trigonal Pd<sub>6</sub>SiSb<sub>2</sub> [P31m], point defect Bi<sub>Sb</sub>, on 1 of 12 sublattice sites by DFT-LDA -> near-Fermi-level density of states (DOS, window half-width ≈ 0.4 eV) 0.338 states/eV per atom
Nb2W2Se7Te [P1] by rVV10 -> near-Fermi-level density of states (DOS, window half-width ≈ 0.4 eV) 0.533 states/eV per atom
(110) tetragonal Mg<sub>4</sub>Pd<sub>5</sub>Au surface [P4/mmm], film 4.5 angstroms in thickness by HSE06 hybrid DFT (remark: doubtful: it includes the strain energy of another functional's geometry) -> surface energy γ 1.1 J m⁻²
(110) tetragonal Zr<sub>5</sub>Se<sub>4</sub> surface [I4/m], film 7.3 angstroms in thickness by BEEF-vdW (remark: doubtful: it includes the strain energy of another functional's geometry) -> surface energy γ 0.6 J m⁻²
Cu2Ga2S3Te [C2] by vdW-DF2 -> theoretical maximum bandgap in the neighbourhood of the Fermi energy 0.809 eV, theoretical electronic gap between occupied and empty levels 0.809 eV
Sr<sub>2</sub>Zn<sub>6</sub>Ga<sub>3</sub>, (10-10) surface slab, about 13 Å thick, orientation given in the ordered crystal's axes, with indium in place of the outermost gallium by DFT (PBEsol) -> near-Fermi-level density of states (DOS, window half-width ≈ 0.2 eV) 0.400 states/eV per atom
(11-20) rhombohedral PtNi<sub>3</sub> surface [R-3m], film 7.8 angstroms in thickness by DFT-LDA -> magnetization M 0.6 Bohr magnetons per atom
tetragonal Co<sub>8</sub>Ni [I4/mmm], neutral point defect C<sub>i</sub>, calculated in a cell of 27 atoms by DFT (PBEsol) -> maximum host-atom displacement Δr<sub>max</sub> 0.102 Å
(11-20) rhombohedral Ba<sub>2</sub>PtSi surface [R3m], film 4.3 angstroms in thickness by r2SCAN meta-GGA (remark: doubtful) -> near-Fermi-level density of states (DOS, window half-width ≈ 0.2 eV) 0.888 states/eV per atom
monoclinic Ca<sub>2</sub>MgCo<sub>2</sub> [C2/m] by r2SCAN meta-GGA (remark: doubtful: it relaxed to a cell whose proportions differ from the given one's by over 8%) -> volume per atom 22 A^3/atom
Co2NiAg [I4/mmm], (100) surface, 5.4 Å film by HSE06 hybrid DFT -> near-Fermi-level density of states (DOS, window half-width ≈ 0.2 eV) 0.211 states/eV per atom, near-E<sub>F</sub> spin polarization 2.80 %, largest local spin magnetic moment μ<sub>spin</sub> 2.252 μ_B
SrH4O2Cl2 [C2/c], S substituting for Cl, 1 in 8 by HSE06+D3(BJ) (remark: doubtful: it includes the strain energy of another functional's geometry) -> substitution energy E<sub>sub</sub> 3.2 eV
1T-PtTe<sub>2</sub>, point defect Cd<sub>Pt</sub>, on 1 of 9 sublattice sites by SevenNet-l3i5 (machine-learned potential) -> substitution energy E<sub>sub</sub> 1.0 eV
Mo2Al2B7C [P1], middle pair by HSE06 hybrid DFT (remark: doubtful: it includes the strain energy of another functional's geometry) -> defect pairing energy (negative when pairing is favourable) -0.056 eV
triclinic Ni<sub>4</sub>Bi<sub>2</sub>Sb<sub>2</sub>AsP<sub>3</sub> [P1] by PET-OMat-S (machine-learned potential) -> G<sub>VRH</sub> 41.19 GPa, aggregate Young's modulus Y (VRH) 109.0 GPa, ω<sub>max</sub>(Γ) of the simulation cell 298.3 cm^-1, alloy formation enthalpy from the P21 parent compounds Ni<sub>2</sub>BiSbAs<sub>2</sub> and Ni<sub>2</sub>BiSbP<sub>2</sub> 8.337 meV per atom, ν (Hill average) 0.323, polycrystalline longitudinal sound velocity 4.378 km s⁻¹
trigonal MgHg<sub>2</sub>ZnS<sub>4</sub> [P3m1] by DFT (PBEsol) -> theoretical maximum bandgap in the neighbourhood of the Fermi energy 0.377 eV, theoretical electronic gap between occupied and empty levels 0.377 eV
Ir<sub>2</sub>MnTe<sub>6</sub>, (010) surface slab, ~8 Å thick, indexed on the ordered crystal's axes by DFT (PBEsol) -> magnetization M 0.3 Bohr magnetons per atom
rhombohedral La<sub>6</sub>Rh<sub>2</sub>CoAu [R3], point defect Pt<sub>Rh</sub> (next to 1 Au and 6 La), on 1 of 8 sublattice sites by TM -> near-Fermi-level density of states (DOS, window half-width ≈ 0.4 eV) 0.898 states/eV per atom
Zn7Al [I4/mmm] by r²SCAN+D3(BJ) -> near-Fermi-level density of states (DOS, window half-width ≈ 0.2 eV) 0.273 states/eV per atom
rhombohedral Na<sub>2</sub>YInI<sub>6</sub> [R3], neutral point defect V<sub>Na</sub> (site 2 of 2), calculated in a cell of 30 atoms by HSE03 -> theoretical maximum bandgap in the neighbourhood of the Fermi energy 2.120 eV, theoretical electronic gap between occupied and empty levels 0.350 eV, net spin magnetisation per cell 1 μ_B, largest local spin magnetic moment μ<sub>spin</sub> 0.341 μ_B
(010) orthorhombic CrPdAs surface [Pnma], film 3.8 angstroms in thickness by r2SCAN meta-GGA -> mean distance to the closest neighbouring atom 2.504 Å, geometric slab thickness excluding atomic radii 2.136 Å, minimum interatomic distance 2.482 Å
EuCuOSe [P4/nmm], (100) surface, 7.8 Å film by r2SCAN meta-GGA -> theoretical energy gap 0.0 eV
tetragonal ScZn<sub>2</sub>Ga [P4/mmm] by r²SCAN+SOC -> heat of formation -0.4 eV/atom
Ta<sub>4</sub>Nb<sub>4</sub>Mo, (110) surface slab, about 14 Å thick, orientation given in the ordered crystal's axes, with titanium in place of the outermost niobium by r2SCAN meta-GGA (remark: doubtful) -> work function Φ 4.2 eV
tetragonal Pu<sub>2</sub>Pd<sub>2</sub>In [P4/mbm] by HSE06 hybrid DFT (remark: not the ground state) -> magnetization M 2.1 Bohr magnetons per atom
cubic Fe<sub>2</sub>GaAl [Fm-3m], neutral point defect V<sub>Al</sub>, relative to the pure elements, supercell of 32 atoms by DFT (PBEsol) -> energy of formation 2.4 eV
orthorhombic Hf<sub>2</sub>NbSiC<sub>4</sub> [Pmc2<sub>1</sub>] by DFT (PBEsol) -> near-Fermi-level density of states (DOS, window half-width ≈ 0.4 eV) 0.326 states/eV per atom
LaCu<sub>2</sub>, (110) surface slab, thickness of about 13 Å, with substitution of the outermost Cu by Ge by HSE06 hybrid DFT -> near-Fermi-level density of states (DOS, window half-width ≈ 0.2 eV) 0.540 states/eV per atom
orthorhombic B<sub>5</sub>P<sub>2</sub>As<sub>2</sub>Sb [Imm2], point defect Hg<sub>B</sub> (next to 2 As and 2 Sb), on 1 of 25 sublattice sites by DFT-LDA -> theoretical maximum bandgap in the neighbourhood of the Fermi energy 0.260 eV, theoretical electronic gap between occupied and empty levels 0.000 eV
trigonal SrMg<sub>2</sub>H<sub>6</sub> [P-31m], point defect Au<sub>Mg</sub>, on 1 of 6 sublattice sites by DFT (PBEsol) -> net spin magnetisation per cell 0.992 μ_B, largest local spin magnetic moment μ<sub>spin</sub> 0.211 μ_B
orthorhombic Ni<sub>4</sub>Al [Imma] by MACE-MPA-0 (machine-learned potential) -> volume per atom 11 A^3/atom
ZrAuZn2 [F-43m], (110) surface, 11.4 Å film by r2SCAN meta-GGA -> near-Fermi-level density of states (DOS, window half-width ≈ 0.2 eV) 0.342 states/eV per atom